crystal	space group	case	functional	remark	result
ZnMgPN3	Cmc21	random alloy	r²SCAN	-	mixing energy 1.0 meV atom⁻¹; mixing enthalpy interaction parameter 0.012 eV per shared site; D_calc 4.24 g cm⁻³; departure of the cell volume from Vegard's law (positive if larger) 0.1 %
Zr0.625V0.375O2	P2_1/c	substitutionally disordered alloy	r²SCAN	The cell didn't keep the structure that is given, since its atoms lie 0.33 Å (rms) from their sites, so its values are those of a distorted form	mixing energy 31.8 meV atom⁻¹; mixing enthalpy interaction parameter 0.407 eV per shared site; total spin moment per atom 0.12 μ_B/atom; D_calc 5.45 g cm⁻³; departure of the cell volume from Vegard's law (positive if larger) 2.1 %
Nb3Te3Se	P6_3/m	substitutionally disordered alloy	r2SCAN+rVV10	-	mixing energy 17.8 meV atom⁻¹; mixing enthalpy interaction parameter 0.166 eV per shared site; D_calc 7.03 g cm⁻³; departure of the cell volume from Vegard's law (positive if larger) 0.4 %
Mg0.25Mn0.75CuSb	F-43m	substitutionally disordered alloy	r²SCAN	-	mixing energy 1.9 meV atom⁻¹; mixing enthalpy interaction parameter 0.031 eV per shared site; D_calc 6.78 g cm⁻³; departure of the cell volume from Vegard's law (positive if larger) -0.1 %
(Y0.125Ca0.875)2Ru2O7	Fd-3m	substitutionally disordered alloy	r²SCAN	-	mixing energy -13.0 meV atom⁻¹; mixing enthalpy interaction parameter -0.654 eV per shared site; total spin moment per atom 0.00 μ_B/atom; D_calc 5.10 g cm⁻³; departure of the cell volume from Vegard's law (positive if larger) 0.0 %
Zr0.625Ru0.375O2	Pbcn	random alloy	r²SCAN	-	mixing energy 106.6 meV atom⁻¹; mixing enthalpy interaction parameter 1.365 eV per shared site; D_calc 5.95 g cm⁻³; departure of the cell volume from Vegard's law (positive if larger) 5.4 %
CuIn0.5Sc0.5O2	R-3m	substitutionally disordered alloy	r²SCAN	-	mixing energy 15.4 meV atom⁻¹; mixing enthalpy interaction parameter 0.246 eV per shared site; D_calc 5.51 g cm⁻³; departure of the cell volume from Vegard's law (positive if larger) 0.3 %
Nb1.5Mo1.5B2	P4/mbm	random alloy	r²SCAN	-	mixing energy -18.5 meV atom⁻¹; mixing enthalpy interaction parameter -0.123 eV per shared site; D_calc 8.44 g cm⁻³; departure of the cell volume from Vegard's law (positive if larger) -0.1 %
Nb3TeS3	P63/m	random alloy	r2SCAN+rVV10	-	mixing energy 47.9 meV atom⁻¹; mixing enthalpy interaction parameter 0.447 eV per shared site; D_calc 5.69 g cm⁻³; departure of the cell volume from Vegard's law (positive if larger) 0.6 %
Ti2.5Mn2.5Ge3	P6_3/mcm	substitutionally disordered alloy	r²SCAN	-	mixing energy 13.2 meV atom⁻¹; mixing enthalpy interaction parameter 0.084 eV per shared site; total spin moment per atom 0.98 μ_B/atom; D_calc 6.42 g cm⁻³; departure of the cell volume from Vegard's law (positive if larger) 2.5 %
Ti0.5Al1.5O3	P-1	random alloy	r2SCAN+U	-	mixing energy 46.8 meV atom⁻¹; mixing enthalpy interaction parameter 0.624 eV per shared site; total spin moment per atom 0.00 μ_B/atom; D_calc 4.10 g cm⁻³; departure of the cell volume from Vegard's law (positive if larger) 0.6 %
As2S1.875Se1.125	P2_1/c	substitutionally disordered alloy	r2SCAN+rVV10	-	mixing energy 3.5 meV atom⁻¹; mixing enthalpy interaction parameter 0.025 eV per shared site; D_calc 4.02 g cm⁻³; departure of the cell volume from Vegard's law (positive if larger) 0.4 %
Fe0.75Mo0.25	Im-3m	random alloy	r²SCAN	-	mixing energy 114.6 meV atom⁻¹; mixing enthalpy interaction parameter 0.611 eV per shared site; total spin moment per atom 1.76 μ_B/atom; D_calc 8.63 g cm⁻³; departure of the cell volume from Vegard's law (positive if larger) 0.1 %
Lu2Ru1.25Ti0.75O7	Fd-3m	random alloy	r²SCAN	-	mixing energy 9.3 meV atom⁻¹; mixing enthalpy interaction parameter 0.219 eV per shared site; D_calc 8.21 g cm⁻³; departure of the cell volume from Vegard's law (positive if larger) 0.1 %
CdGe0.25Si0.75As2	I-42d	substitutionally disordered alloy	r2SCAN+rVV10	-	mixing energy 0.6 meV atom⁻¹; mixing enthalpy interaction parameter 0.013 eV per shared site; D_calc 5.22 g cm⁻³; departure of the cell volume from Vegard's law (positive if larger) 0.0 %
Zr0.75Nb2.25Zn3N	Fd-3m	substitutionally disordered alloy	r²SCAN	-	mixing energy 2.0 meV atom⁻¹; mixing enthalpy interaction parameter 0.025 eV per shared site; D_calc 7.99 g cm⁻³; departure of the cell volume from Vegard's law (positive if larger) 0.4 %